compound & symmetry & system & theory & remark & result \\
\hline
Cu & Fm-3m & randomly placed Br atoms on Cu sites, 2.9 per 100 lattice sites & PBEsol & - & closest Br···Br contact 2.94 angstrom; shortest Br–Cu distance 2.38 angstrom; closest Cu···Cu contact 2.33 angstrom \\
α-Al2O3 (0001) (hydroxylated, bridging OH: 15.3 nm⁻²) & - & O atom (in C4H10AlO2; bonded to C and Al; one of 2 alike) of the adsorbed product of the step O-AlMe(OiPr)* + H2O2 → O-Al(OMe)(OiPr)* + H2O (earlier: AlMe2(OiPr) monomer binds at O-H and loses Me as CH4), coverage 0.73 per nm² & r²SCAN on r²SCAN+rVV10 geometries & the product may have lower forms & ground-state partial charge on O from Bader analysis -1.39 e; final-state Bader charge of O, including the core-hole charge -0.76 e; Bader electrons gained by the adsorbate upon core-hole creation (overestimates the charge transfer) 0.11 \\
amorphous In-Zn oxide (In:Zn = 1:1) & - & In atom (bonded to 6 O; 2.95 Å from the defect) at interstitial H (charge +1; as a hydroxyl; nearest metals Zn at 2.5 Å, Zn at 2.5 Å, In at 2.7 Å, In at 3.0 Å and In at 3.0 Å) & LAK on r²SCAN geometries & such values missed their lab check, which had only other elements; a learned potential made the glass & ¹¹⁵In NQCC (C_Q) -175 MHz \\
clean AlN(000-1) 2x2, Al adatom model & - & neutral B atom on Al's site, 1.00 nm² cell & rev-vdW-DF2//r²SCAN+rVV10 & r2SCAN+rVV10 missed its lab check & energy of segregation from the sixth atomic layer into an adatom's place, negative when favourable -1.32 eV; segregation energy from the sixth atomic layer to the second atomic layer, negative if favourable -0.84 eV; segregation energy from layer 6 to layer 4, negative if favorable -0.12 eV \\
zinc-blende GaP & F-43m & Pt on Ga's site, net spin 1 μB at charge -2 and 0 μB at charge -3 & HSE06 & such energies were too low in their lab check & vertical photoionization energy for electron emission from charge state -3 0.37 eV; vertical photoluminescence energy for hole capture at charge -3 1.89 eV; vertical optical ionization energy, hole to the valence band, initial charge state -2 2.24 eV \\
a Ga vacancy near the interface of SiO2 on the polar faces of GaN & - & 3.3 Å into the GaN from interface 1, the Ga face, (0001), of GaN against SiO2, at a site bonded to 4 N & HSE06 & one site in one model; the defect moves or rebonds away from this site; this method missed its lab check; includes rebonding & configuration coordinate displacement ΔQ for the +2/0 transition 12.3 amu^½ Å \\
rutile TiO2 with 2 Al for Ti and 1 O vacancy in 8 formula units & - & lowest arrangement found, (101) film clamped to the lattice of MoO2, space group P1, the ideal rutile cell's axes & PBEsol & not checked against measurements; the film keeps a shear from its dopants' order & cell length a 4.625 angstrom; lattice parameter b 4.847 angstrom; c lattice parameter 2.906 angstrom \\
wurtzite-type AlN containing Si at 6.25% of cation sites and charge-balancing cation vacancies at 2.08% of cation sites & - & (0001) film at +1% biaxial strain, one quasi-random Al44Si3N48 cell, uniform polarization reversal through the layered hexagonal structure & LDA & the same calculation in r2SCAN+rVV10 missed its lab check; real films switch at far lower fields & ideal coercive field from the steepest point of the switching energy profile, forward 30.3 MV/cm; intrinsic coercive field for backward switching, from the steepest slope of the energy path 30.4 MV/cm \\
gaseous CrOBr2 & - & name: dibromooxochromium & binary-encounter-Bethe (BEB) theory on G0W0 levels//ωB97X-D3(BJ) & not checked against measurements & maximum of the total ionization cross section σ_ion(E) for electron collisions 12.8 Å²; energy of the electron-impact ionisation cross-section maximum 72 eV \\
Si3N4 on the polar faces of Al0.25Ga0.75N & - & Si atom (bonded to 4 N at 1.65 to 1.86 Å; 3.3 Å from the defect's centre; 5.1 Å into the amorphous Si3N4 from the interface at the metal face (0001) of Al0.25Ga0.75N) at interstitial H (charge +1; 4.7 Å into the amorphous Si3N4 from the interface at the N face (000-1) of Al0.25Ga0.75N) in a stack & HSE06 & one small model of the interface & ground-state IAO charge of Si 1.48 e \\
AlN(10-10) fully covered with Al–NH2 and N–H groups (one adsorbate per top-layer Al or N) & - & band of the rock of CH3 bonded to N (mixed with the rock of CH3 bonded to C; the lower in wavenumber of 2 such; 4 modes per cell) at the reacting site after the step N-H* + Hf(NEtMe)4 → N-Hf(NEtMe)3* + HNEtMe, 0.9 nm² cell & PBEsol & not checked against measurements; the product may have lower forms & IR band intensity per simulation cell (electric field along the surface normal) 1.1 km/mol \\
H3PO4-promoted Si–O bond cleavage by water in the titanium silicate cluster Si(OH)3-OTi(OH)3 in aqueous solution & - & 3 further explicit waters, etchant at 1 mol/L, associative path & PBE0-D3(BJ)/SMD//B3LYP-D4 & this method missed its lab check; includes the metal's uptake of water; the metal may hold too few waters; forms with a further bridge, which can be much lower, were left out & reactant-complex free energy at 25 °C, referenced to the free reactants -20.2 kJ/mol; first transition-state Gibbs energy referenced to infinitely separated reactants (silicon–oxygen bond formation and 2 hydrogen transfers, 25 °C) 54.2 kJ/mol; Gibbs energy of the addition intermediate at 25 °C measured from the isolated reactants 50.0 kJ/mol; ΔG_TS2 relative to the free reactants (Si-O breaking, T = 25 °C) 67.1 kJ/mol; G(product complex) − G(separated reactants) at 25 °C 9.6 kJ/mol \\